Relaxed structures from a DFT study of N on Si's site near the interface of SiO2 on the polar faces of 4H-SiC

They can include metastable forms and reference structures, such as a clean host or a free molecule. Learned potentials proposed many of the starting structures, and made any amorphous part.

A periodic cell (C91H8NO63Si119, charge -1), relaxed in r2SCAN:
282
Lattice="11.0972 0 0 -0.4268 11.089 0 -0.8096 0.6209 25.9901" pbc="T T T"
C 4.058 4.668 0.521
C 4.927 1.644 0.646
N 8.319 9.332 0.619
C 7.951 1.085 0.748
C 3.199 7.639 0.654
C 2.318 10.571 0.748
C 10.866 0.155 0.756
C 1.884 2.417 0.76
C 10.003 3.075 0.8
C 7.009 3.878 0.78
C 0.904 5.351 0.754
C 6.342 6.861 0.83
C 0.127 8.308 0.79
C 5.339 9.823 0.784
C 9.017 6.111 0.961
Si 3.628 2.929 1.228
Si 2.734 5.872 1.178
Si 7.059 10.372 1.25
Si 1.879 8.824 1.336
Si 9.935 9.547 1.332
Si 1.465 0.69 1.37
Si 6.582 2.19 1.361
Si 0.586 3.606 1.386
Si 8.686 4.33 1.422
Si 5.799 5.159 1.35
Si 4.961 8.078 1.357
Si 4.043 11.044 1.352
Si 9.633 1.395 1.494
Si 10.77 6.62 1.466
C 7.699 6.658 1.649
C 2.734 5.851 3.131
C 7.853 7.293 3.104
C 6.582 2.152 3.247
C 3.61 2.899 3.163
C 5.691 5.097 3.23
C 4.877 8.075 3.226
C 1.891 8.81 3.224
C 9.977 9.529 3.215
C 7.035 10.319 3.161
C 4.027 11.037 3.233
C 1.463 0.675 3.253
C 9.596 1.391 3.331
C 0.613 3.617 3.267
C 8.734 4.329 3.285
C -0.239 6.58 3.305
Si 6.167 0.424 3.844
Si 3.178 1.181 3.845
Si 2.334 4.131 3.817
Si 7.426 5.599 3.757
Si 4.438 6.338 3.824
Si 1.477 7.076 3.843
Si 9.528 7.804 3.828
Si 6.617 8.553 3.775
Si 0.202 1.902 3.913
Si 8.291 2.629 3.897
Si 5.295 3.387 3.851
Si 10.428 4.842 3.892
Si 3.601 9.307 3.85
Si 0.6 10.028 3.851
Si 8.717 10.753 3.879
C 6.164 0.407 5.745
C 2.335 4.125 5.736
C 7.432 5.582 5.726
C 4.443 6.342 5.732
C 1.482 7.074 5.745
C 9.557 7.805 5.735
C 6.593 8.552 5.702
C 3.175 1.17 5.755
C 0.193 1.897 5.792
C 8.287 2.622 5.778
C 5.301 3.371 5.753
C 10.433 4.847 5.773
C 3.597 9.303 5.751
C 0.605 10.026 5.757
C 8.716 10.753 5.766
Si 5.732 5.108 6.346
Si -0.235 6.581 6.349
Si 7.85 7.306 6.337
Si 4.883 8.065 6.348
Si 1.47 0.665 6.39
Si 9.57 1.392 6.379
Si 6.577 2.129 6.373
Si 3.603 2.89 6.383
Si 0.63 3.63 6.376
Si 8.708 4.363 6.36
Si 2.754 5.846 6.376
Si 1.896 8.798 6.375
Si 9.993 9.523 6.375
Si 7.01 10.264 6.372
Si 4.03 11.022 6.378
C 5.718 5.11 8.243
C -0.225 6.585 8.238
C 7.854 7.33 8.229
C 1.471 0.668 8.288
C 9.571 1.388 8.258
C 6.573 2.123 8.262
C 3.604 2.884 8.288
C 0.636 3.628 8.26
C 8.723 4.355 8.251
C 2.75 5.843 8.28
C 4.882 8.066 8.257
C 1.898 8.799 8.274
C 10.002 9.532 8.272
C 7.007 10.275 8.277
C 4.028 11.02 8.284
Si 10.03 3.107 8.847
Si 6.985 3.858 8.834
Si 9.152 6.114 8.82
Si 7.867 0.914 8.908
Si 4.875 1.651 8.935
Si 1.901 2.401 8.921
Si 4.026 4.609 8.913
Si 1.042 5.35 8.903
Si 6.157 6.83 8.88
Si 3.183 7.568 8.907
Si 0.189 8.301 8.893
Si 8.288 9.041 8.893
Si 5.303 9.783 8.913
Si 2.325 10.523 8.91
Si -0.672 11.262 8.9
C 10.044 3.095 10.715
C 6.978 3.849 10.691
C 9.155 6.121 10.677
C 7.872 0.922 10.827
C 1.9 2.41 10.834
C 4.03 4.611 10.828
C 1.043 5.345 10.822
C 6.159 6.831 10.786
C 3.187 7.57 10.822
C 0.187 8.297 10.792
C 8.29 9.046 10.798
C 5.304 9.786 10.826
C 2.321 10.526 10.806
C -0.673 11.273 10.8
C 4.873 1.652 10.871
Si 8.726 4.356 11.104
Si 1.466 0.676 11.412
Si 5.764 5.094 11.39
Si -0.265 6.564 11.398
Si 7.875 7.301 11.389
Si 1.89 8.801 11.42
Si 10.007 9.543 11.398
Si 7.014 10.28 11.442
Si 9.581 1.426 11.451
Si 6.6 2.165 11.45
Si 3.594 2.903 11.501
Si 0.597 3.623 11.457
Si 2.757 5.846 11.455
Si 4.896 8.062 11.462
Si 4.017 10.999 11.48
C 8.734 4.342 12.831
C 1.472 0.679 13.274
C 5.81 5.083 13.276
C -0.291 6.537 13.306
C 7.895 7.274 13.293
C 1.873 8.799 13.301
C 10.011 9.561 13.273
C 7.015 10.283 13.337
C 9.58 1.455 13.438
C 6.615 2.179 13.389
C 0.561 3.629 13.42
C 2.778 5.862 13.368
C 4.914 8.058 13.413
C 4.016 10.983 13.409
C 3.578 2.923 13.472
Si 7.631 5.441 13.805
Si 8.351 2.882 13.888
Si 10.19 4.796 13.86
Si 4.55 6.302 13.929
Si 1.415 7.076 13.905
Si 9.59 7.818 13.856
Si 0.613 10.048 13.895
Si 8.724 10.781 13.937
Si 6.165 0.433 13.974
Si 3.159 1.149 13.969
Si 0.221 1.876 14
Si 5.344 3.415 13.968
Si 6.657 8.53 13.973
Si 3.553 9.22 14.039
Si 2.243 4.199 14.053
C 8.714 4.409 15.158
H 1.257 7.149 15.353
O 9.533 7.951 15.491
O 0.668 10.215 15.546
O 6.055 0.452 15.594
O 2.956 1.029 15.604
O 5.51 3.628 15.604
O 4.791 6.168 15.562
O 6.985 8.571 15.611
O 8.731 10.526 15.573
O 0.428 1.663 15.666
O 1.995 4.487 15.675
O 3.328 8.952 15.662
Si 8.485 9.015 16.143
Si 1.53 0.548 16.234
H 8.693 4.451 16.244
Si 5.19 4.919 16.528
H 10.393 1.764 17.086
Si 2.405 5.141 17.11
O 2.455 6.759 17.107
Si 3.089 8.257 17.123
Si 6.218 0.769 17.156
O 7.441 1.811 17.329
O 3.886 4.574 17.421
O 6.282 5.292 17.656
O 8.763 8.971 17.71
O 4.878 1.47 17.761
O 4.553 8.195 17.795
O 1.229 11.51 17.837
O 10.011 1.546 17.948
O 6.085 10.426 17.875
O 2.102 9.115 18.082
O 1.509 4.601 18.344
Si 8.607 2.172 18.393
O 8.735 3.794 18.534
Si 5.588 9.085 18.648
O 8.964 6.5 18.716
Si 8.405 8.007 18.955
Si 1.49 10.337 18.957
O 6.791 8.086 19.057
Si 4.56 2.234 19.163
O 3.003 2.637 19.314
Si 5.895 5.053 19.254
O 5.507 3.496 19.416
Si 8.716 5.095 19.504
Si 1.888 3.74 19.683
H 4.839 5.945 19.723
O 0.08 10.026 19.671
O 8.166 1.466 19.781
O 4.861 9.571 19.991
O 7.235 5.253 20.141
O 0.533 3.025 20.213
O 2.521 10.687 20.179
O 4.98 1.18 20.305
O 9.063 8.607 20.288
O 9.808 4.89 20.67
Si 4.073 10.782 20.693
Si -0.99 9.709 20.845
O 2.421 4.705 20.899
Si 8.675 1.185 21.286
Si -0.505 3.624 21.323
O 9.265 11.009 21.31
O 9.526 2.496 21.73
O 0.981 6.702 21.814
O -0.22 9.056 22.107
O 7.355 0.951 22.206
Si 1.649 5.279 22.222
O 4.541 10.683 22.239
O 0.425 4.22 22.529
Si 0.17 7.67 22.832
Si 5.631 11.563 23.085
O 9.895 6.913 23.3
O 2.572 5.561 23.518
O 5.217 1.632 23.795
O 1.184 7.935 24.073
O 4.124 3.752 24.243
O 8.756 4.555 24.158
O 9.748 2.104 24.317
O 2.395 10.129 24.334
O 8.74 10.424 24.329
O 6.176 10.737 24.341
O 0.012 11.315 24.315
O 2.643 1.606 24.357
O 5.122 6.051 24.371
O 4.017 8.226 24.407
O 6.726 8.353 24.355
Si 3.712 5.234 24.649
Si 9.47 5.992 24.566
Si 4.086 2.248 24.753
Si 2.486 8.581 24.808
Si 10.071 0.608 24.885
Si 5.43 7.552 24.949
Si 7.343 9.778 24.895
Si 1.512 11.344 24.898
Si 8.776 3.184 25.071
O 7.436 2.18 25.335
O -0.182 5.747 25.315
O 8.436 6.877 25.476
H 0.99 3.049 25.654
H 6.225 4.466 25.678
H -0.682 8.851 25.687
H 4.473 10.44 25.683

A periodic cell (C91H8NO63Si119, charge -2, net moment 1 μB), relaxed in r2SCAN:
282
Lattice="11.0972 0 0 -0.4268 11.089 0 -0.8096 0.6209 25.9901" pbc="T T T"
C 4.088 4.72 0.515
C 6.219 7.045 0.649
C 3.127 7.664 0.599
C 8.127 9.031 0.633
C 7.934 1.114 0.716
C 4.932 1.701 0.653
C 0.919 5.336 0.747
C 10.793 0.104 0.773
C 1.882 2.41 0.773
C 10.012 3.066 0.832
C 7.103 4.013 0.803
C 0.083 8.271 0.8
C 5.254 9.886 0.754
C 2.272 10.577 0.752
Si 3.628 2.958 1.236
Si 2.705 5.898 1.17
Si 6.994 10.395 1.218
Si 5.822 5.274 1.296
Si 10.457 6.545 1.292
C 7.411 7.829 1.322
Si 4.844 8.14 1.291
Si 1.81 8.807 1.321
Si 3.998 11.088 1.35
Si 1.421 0.676 1.375
Si 6.615 2.267 1.351
Si 0.597 3.617 1.396
Si 9.881 9.45 1.367
Si 9.609 1.383 1.5
Si 8.807 4.419 1.505
N 8.423 6.954 1.932
C 2.771 5.846 3.123
C 7.053 10.337 3.137
C 6.598 2.157 3.239
C 3.628 2.913 3.167
C 5.768 5.136 3.205
C 4.876 8.063 3.167
C 1.901 8.8 3.215
C 4.03 11.041 3.229
C 1.465 0.669 3.26
C 9.606 1.37 3.34
C 0.625 3.61 3.282
C -0.223 6.546 3.253
C 9.989 9.495 3.264
C 8.745 4.297 3.36
C 8.08 7.149 3.375
Si 6.713 8.477 3.444
Si 6.181 0.411 3.832
Si 3.186 1.183 3.842
Si 5.324 3.402 3.831
Si 2.345 4.135 3.814
Si 4.468 6.352 3.803
Si 1.48 7.05 3.794
Si 3.623 9.293 3.83
Si 0.21 1.896 3.916
Si 8.307 2.598 3.91
Si 10.454 4.853 3.904
Si 7.475 5.527 3.945
Si 0.613 10.016 3.857
Si 8.729 10.729 3.884
Si 9.676 7.774 3.968
C 6.182 0.399 5.738
C 5.325 3.373 5.747
C 2.355 4.12 5.739
C 4.472 6.333 5.723
C 1.504 7.06 5.731
C 6.628 8.533 5.667
C 3.625 9.291 5.739
C 3.194 1.168 5.756
C 0.208 1.889 5.802
C 8.307 2.603 5.799
C 10.457 4.841 5.801
C 7.452 5.562 5.819
C 9.631 7.803 5.839
C 0.636 10.024 5.769
C 8.739 10.737 5.779
Si 7.875 7.329 6.347
Si 4.94 8.063 6.316
Si 7.024 10.224 6.345
Si 1.492 0.66 6.391
Si 9.588 1.371 6.387
Si 6.594 2.116 6.37
Si 3.624 2.887 6.375
Si 0.651 3.621 6.381
Si 8.743 4.338 6.393
Si 5.737 5.1 6.372
Si 2.779 5.844 6.363
Si -0.19 6.567 6.388
Si 1.925 8.784 6.361
Si 10.03 9.526 6.408
Si 4.051 11.011 6.363
C 1.491 0.661 8.296
C 9.591 1.379 8.271
C 6.589 2.115 8.266
C 3.624 2.877 8.29
C 0.658 3.617 8.272
C 8.746 4.342 8.278
C 5.731 5.101 8.264
C 2.771 5.834 8.281
C -0.193 6.569 8.273
C 7.877 7.323 8.251
C 4.902 8.056 8.252
C 1.92 8.788 8.273
C 10.027 9.534 8.302
C 7.026 10.267 8.275
C 4.046 11.011 8.28
Si 7.001 3.847 8.842
Si 9.174 6.107 8.832
Si 7.883 0.901 8.904
Si 4.892 1.64 8.93
Si 1.922 2.391 8.921
Si 10.052 3.094 8.858
Si 4.042 4.601 8.917
Si 1.069 5.337 8.915
Si 6.176 6.828 8.882
Si 3.207 7.56 8.899
Si 0.212 8.293 8.901
Si 8.305 9.038 8.898
Si 5.323 9.772 8.903
Si 2.344 10.512 8.904
Si -0.651 11.258 8.913
C 10.061 3.087 10.727
C 6.992 3.841 10.701
C 9.171 6.113 10.691
C 7.885 0.914 10.831
C 1.917 2.401 10.839
C 4.044 4.602 10.836
C 1.062 5.335 10.834
C 6.173 6.824 10.794
C 3.202 7.561 10.824
C 0.204 8.29 10.802
C 8.304 9.04 10.807
C 5.318 9.777 10.826
C 2.336 10.517 10.806
C -0.658 11.268 10.813
C 4.887 1.643 10.874
Si 8.74 4.348 11.109
Si 1.482 0.667 11.412
Si 5.778 5.087 11.393
Si -0.249 6.555 11.403
Si 7.889 7.295 11.393
Si 1.906 8.792 11.418
Si 10.021 9.536 11.401
Si 7.027 10.273 11.44
Si 9.594 1.418 11.454
Si 6.613 2.156 11.451
Si 3.609 2.894 11.501
Si 0.614 3.614 11.46
Si 2.773 5.839 11.457
Si 4.909 8.055 11.46
Si 4.03 10.99 11.475
C 8.743 4.333 12.838
C 1.482 0.671 13.276
C 5.819 5.077 13.284
C -0.28 6.529 13.315
C 7.905 7.267 13.3
C 1.883 8.792 13.301
C 10.02 9.552 13.279
C 7.024 10.275 13.339
C 9.588 1.447 13.443
C 6.624 2.171 13.396
C 0.57 3.62 13.422
C 2.788 5.855 13.372
C 4.922 8.051 13.416
C 4.024 10.975 13.408
C 3.588 2.915 13.476
Si 7.641 5.434 13.81
Si 8.36 2.873 13.893
Si 10.2 4.788 13.863
Si 4.557 6.296 13.93
Si 1.426 7.069 13.904
Si 9.599 7.81 13.862
Si 0.621 10.039 13.892
Si 8.733 10.773 13.938
Si 6.173 0.423 13.97
Si 3.168 1.141 13.969
Si 0.228 1.869 13.995
Si 5.352 3.408 13.972
Si 2.251 4.191 14.05
Si 6.664 8.523 13.972
Si 3.56 9.213 14.036
C 8.724 4.401 15.164
H 1.267 7.149 15.352
O 9.537 7.945 15.499
O 0.669 10.207 15.544
O 6.057 0.428 15.591
O 2.958 1.02 15.605
O 5.509 3.624 15.61
O 4.784 6.164 15.567
O 6.984 8.565 15.612
O 8.735 10.519 15.576
O 0.427 1.659 15.662
O 1.99 4.479 15.672
O 3.322 8.947 15.66
Si 8.482 9.009 16.142
Si 1.527 0.544 16.224
H 8.704 4.443 16.25
Si 5.178 4.913 16.53
Si 6.197 0.769 17.147
H 10.379 1.76 17.078
Si 2.389 5.132 17.107
O 2.437 6.749 17.11
Si 3.063 8.251 17.116
O 7.427 1.801 17.32
O 3.871 4.568 17.421
O 4.857 1.5 17.713
O 6.263 5.288 17.665
O 8.738 8.967 17.713
O 4.524 8.189 17.794
O 1.206 11.509 17.827
O 9.995 1.549 17.942
O 6.037 10.434 17.893
O 2.065 9.106 18.066
O 1.482 4.59 18.331
Si 8.588 2.171 18.385
O 8.706 3.793 18.52
O 8.924 6.494 18.711
Si 5.548 9.083 18.652
Si 1.443 10.327 18.938
Si 8.367 8.002 18.952
Si 4.526 2.234 19.127
O 6.754 8.085 19.052
O 2.965 2.62 19.285
Si 5.864 5.048 19.26
O 5.464 3.495 19.419
Si 8.684 5.088 19.499
O 0.024 10.021 19.635
Si 1.853 3.723 19.67
H 4.814 5.948 19.726
O 8.143 1.472 19.772
O 4.807 9.549 19.995
O 7.206 5.239 20.144
O 4.951 1.155 20.237
O 0.496 3.012 20.199
O 2.465 10.681 20.16
O 9.017 8.602 20.285
O 9.78 4.879 20.655
Si 4.016 10.779 20.666
Si 10.064 9.707 20.826
O 2.4 4.678 20.882
Si 8.632 1.184 21.285
Si -0.537 3.614 21.317
O 9.221 11.005 21.293
O 9.492 2.489 21.732
O 0.98 6.696 21.756
O -0.246 9.046 22.067
O 7.294 0.958 22.177
Si 1.626 5.271 22.2
O 4.448 10.724 22.212
O 0.399 4.217 22.506
Si 0.166 7.661 22.784
Si 5.573 11.553 23.062
O 9.934 6.869 23.282
O 2.534 5.544 23.498
O 5.198 1.608 23.833
O 1.164 7.941 24.014
O 4.096 3.747 24.224
O 8.788 4.601 24.198
O 3.94 8.242 24.236
O 6.736 8.227 24.21
O 6.104 10.613 24.229
O 9.74 2.124 24.348
O 5.07 6.044 24.287
O 2.336 10.156 24.308
O 8.654 10.475 24.299
O -0.04 11.323 24.323
O 2.615 1.619 24.379
Si 3.681 5.23 24.626
Si 9.628 5.975 24.607
Si 4.062 2.255 24.771
Si 5.344 7.572 24.791
Si 2.441 8.604 24.758
Si 7.296 9.681 24.795
Si 10.016 0.608 24.903
Si 1.462 11.36 24.909
Si 8.78 3.221 25.098
O 7.413 2.243 25.312
O -0.012 5.625 25.285
H 0.979 3.056 25.669
H 6.358 4.617 25.7
O 8.856 6.848 25.722
H -0.728 8.892 25.693
H 4.407 10.517 25.652

A periodic cell (C91H8NO63Si119, charge -1), relaxed in r2SCAN:
282
Lattice="11.0972 0 0 -0.4268 11.089 0 -0.8096 0.6209 25.9901" pbc="T T T"
C 4.028 4.588 0.488
C 4.92 1.63 0.643
C 5.977 6.823 0.611
C 3.129 7.641 0.611
C 7.96 0.994 0.736
C 10.83 0.126 0.785
C 1.858 2.38 0.763
C 9.976 3.104 0.804
C 7.019 3.894 0.771
C 0.953 5.317 0.751
C 0.201 8.312 0.819
C 8.328 8.81 0.829
C 5.283 9.799 0.785
C 2.306 10.571 0.755
C 9.169 6.245 0.968
Si 2.759 5.855 1.135
Si 3.608 2.893 1.22
Si 5.726 5.182 1.239
Si 6.594 2.164 1.33
Si 4.882 8.037 1.283
Si 1.902 8.828 1.337
Si 7.03 10.222 1.277
Si 4.032 11.037 1.349
Si 1.446 0.664 1.38
Si 0.589 3.591 1.383
Si 8.683 4.399 1.418
Si 9.994 9.487 1.401
Si 9.617 1.382 1.501
Si -0.18 6.627 1.482
N 8.425 7.473 1.598
C 2.764 5.846 3.112
C 7.985 7.352 3.06
C 6.602 2.154 3.224
C 3.625 2.901 3.155
C 5.736 5.115 3.166
C 4.883 8.072 3.192
C 1.923 8.816 3.234
C 7.048 10.31 3.182
C 4.043 11.041 3.234
C 1.479 0.679 3.263
C 9.605 1.399 3.335
C 0.625 3.617 3.264
C 8.745 4.363 3.274
C -0.185 6.587 3.322
C 10.032 9.544 3.278
Si 6.619 8.548 3.738
Si 6.181 0.429 3.839
Si 3.198 1.186 3.845
Si 5.321 3.4 3.814
Si 2.354 4.134 3.806
Si 7.448 5.631 3.764
Si 4.467 6.345 3.789
Si 3.631 9.306 3.845
Si 0.219 1.904 3.915
Si 8.301 2.643 3.882
Si 10.46 4.858 3.889
Si 1.531 7.081 3.852
Si 9.623 7.826 3.885
Si 0.643 10.038 3.881
Si 8.743 10.755 3.889
C 6.187 0.42 5.741
C 5.331 3.389 5.729
C 2.358 4.132 5.728
C 7.464 5.629 5.693
C 4.469 6.347 5.709
C 6.626 8.554 5.679
C 3.202 1.18 5.756
C 0.215 1.905 5.794
C 8.308 2.642 5.766
C 10.461 4.859 5.77
C 1.52 7.082 5.752
C 9.613 7.819 5.775
C 3.631 9.309 5.75
C 0.646 10.039 5.78
C 8.742 10.763 5.775
Si 8.739 4.379 6.345
Si 5.752 5.125 6.326
Si 7.891 7.338 6.34
Si 4.913 8.067 6.335
Si 1.5 0.678 6.397
Si 9.591 1.405 6.377
Si 6.598 2.143 6.362
Si 3.632 2.902 6.371
Si 0.656 3.637 6.373
Si 2.785 5.85 6.371
Si -0.193 6.589 6.365
Si 1.933 8.806 6.383
Si 10.032 9.542 6.393
Si 7.033 10.273 6.363
Si 4.055 11.03 6.376
C 8.742 4.37 8.235
C 5.748 5.12 8.225
C -0.194 6.59 8.248
C 7.88 7.341 8.227
C 4.909 8.071 8.248
C 1.496 0.68 8.293
C 9.591 1.4 8.255
C 6.595 2.133 8.253
C 3.63 2.894 8.28
C 0.66 3.636 8.257
C 2.779 5.848 8.277
C 1.926 8.806 8.28
C 10.029 9.546 8.283
C 7.029 10.281 8.27
C 4.051 11.027 8.282
Si 10.051 3.117 8.841
Si 7.008 3.866 8.826
Si 9.178 6.123 8.818
Si 7.887 0.921 8.902
Si 4.898 1.658 8.93
Si 1.926 2.41 8.919
Si 4.054 4.616 8.905
Si 1.071 5.354 8.906
Si 6.183 6.838 8.874
Si 3.21 7.573 8.905
Si 0.216 8.31 8.897
Si 8.312 9.053 8.893
Si 5.325 9.789 8.909
Si 2.348 10.531 8.912
Si -0.648 11.276 8.905
C 10.062 3.103 10.709
C 6.997 3.854 10.684
C 9.175 6.126 10.673
C 7.89 0.926 10.822
C 1.921 2.416 10.832
C 4.053 4.615 10.821
C 1.066 5.349 10.821
C 6.179 6.835 10.78
C 3.208 7.574 10.819
C 0.207 8.303 10.793
C 8.308 9.052 10.796
C 5.322 9.789 10.823
C 2.34 10.531 10.806
C -0.655 11.282 10.802
C 4.892 1.656 10.867
Si 8.743 4.362 11.102
Si 1.484 0.682 11.412
Si 9.598 1.432 11.45
Si 6.618 2.169 11.447
Si 5.784 5.098 11.388
Si -0.245 6.567 11.396
Si 7.894 7.305 11.385
Si 1.911 8.805 11.419
Si 10.026 9.55 11.397
Si 7.031 10.285 11.44
Si 3.614 2.907 11.498
Si 0.615 3.627 11.455
Si 2.778 5.849 11.452
Si 4.915 8.065 11.461
Si 4.034 11.003 11.478
C 8.748 4.343 12.829
C 1.486 0.682 13.274
C 5.825 5.084 13.275
C -0.275 6.538 13.302
C 7.91 7.276 13.287
C 1.888 8.8 13.299
C 10.026 9.564 13.272
C 7.028 10.285 13.336
C 9.593 1.456 13.438
C 6.629 2.18 13.387
C 0.573 3.628 13.415
C 2.793 5.862 13.364
C 4.928 8.057 13.411
C 4.028 10.983 13.406
C 3.592 2.924 13.467
Si 7.645 5.443 13.804
Si 8.364 2.883 13.887
Si 10.205 4.797 13.857
Si 4.563 6.3 13.929
Si 1.43 7.076 13.9
Si 9.605 7.819 13.851
Si 0.628 10.049 13.893
Si 8.737 10.781 13.938
Si 6.174 0.433 13.973
Si 3.171 1.15 13.97
Si 0.233 1.876 14.004
Si 5.357 3.415 13.966
Si 2.254 4.198 14.047
Si 6.671 8.53 13.967
Si 3.565 9.217 14.041
C 8.728 4.411 15.155
H 1.271 7.15 15.348
O 9.546 7.949 15.484
O 0.682 10.214 15.543
O 6.042 0.449 15.591
O 2.963 1.032 15.605
O 5.514 3.621 15.602
O 4.792 6.159 15.563
O 6.994 8.564 15.602
O 8.741 10.521 15.573
O 0.432 1.657 15.67
O 1.992 4.481 15.666
O 3.334 8.936 15.662
Si 8.492 9.008 16.138
Si 1.539 0.546 16.238
H 8.708 4.449 16.242
Si 5.181 4.907 16.53
H 10.358 1.711 17.133
Si 2.393 5.122 17.11
O 2.441 6.74 17.108
Si 3.077 8.239 17.122
Si 6.196 0.739 17.16
O 7.414 1.785 17.338
O 3.874 4.555 17.415
O 6.266 5.273 17.665
O 8.76 8.943 17.705
O 4.856 1.418 17.79
O 4.536 8.17 17.804
O 1.233 11.499 17.84
O 6.079 10.389 17.853
O 9.969 1.482 17.988
O 2.086 9.099 18.072
O 1.49 4.568 18.333
Si 8.566 2.128 18.42
O 8.706 3.749 18.541
Si 5.579 9.061 18.644
O 8.94 6.458 18.702
Si 8.391 7.97 18.94
O 6.779 8.055 19.042
Si 1.485 10.318 18.96
Si 4.535 2.197 19.186
O 2.978 2.608 19.32
Si 5.865 5.023 19.26
O 5.483 3.464 19.412
Si 8.684 5.06 19.5
Si 1.849 3.702 19.677
H 4.806 5.912 19.727
O 0.067 10.015 19.663
O 8.098 1.426 19.804
O 4.87 9.564 19.988
O 7.207 5.225 20.142
O 0.488 2.983 20.192
O 2.518 10.645 20.188
O 4.946 1.162 20.349
O 9.055 8.569 20.268
O 9.772 4.849 20.664
Si 4.068 10.748 20.719
Si 10.085 9.682 20.824
O 2.36 4.668 20.899
Si 8.625 1.132 21.305
Si -0.554 3.57 21.308
O 9.23 10.97 21.3
O 9.476 2.45 21.731
O 0.908 6.65 21.813
O -0.256 9.027 22.089
Si 1.572 5.224 22.22
O 7.341 0.869 22.266
O 4.545 10.614 22.26
O 0.36 4.156 22.522
Si 0.104 7.638 22.817
Si 5.632 11.447 23.158
O 9.819 6.897 23.291
O 2.457 5.468 23.539
O 5.202 1.501 23.877
O 1.082 7.909 24.07
O 4.092 3.668 24.188
O 8.713 4.56 24.187
O 5.02 5.967 24.24
O 3.867 8.174 24.174
O 6.601 8.198 24.217
O 9.706 2.063 24.341
O 2.313 10.113 24.308
O -0.058 11.277 24.343
O 2.593 1.579 24.364
O 6.18 10.604 24.411
O 8.661 10.343 24.453
Si 3.653 5.144 24.603
Si 9.433 6.001 24.58
Si 4.053 2.187 24.756
Si 5.232 7.484 24.827
Si 2.409 8.558 24.753
Si 7.289 9.517 24.918
Si 1.453 11.322 24.903
Si 9.573 11.642 24.921
Si 8.748 3.17 25.074
O 7.416 2.151 25.337
O -0.219 5.762 25.321
O 8.411 6.914 25.506
H 0.971 3.011 25.657
H 6.265 4.52 25.667
H -0.627 8.874 25.716
H 4.453 10.435 25.684
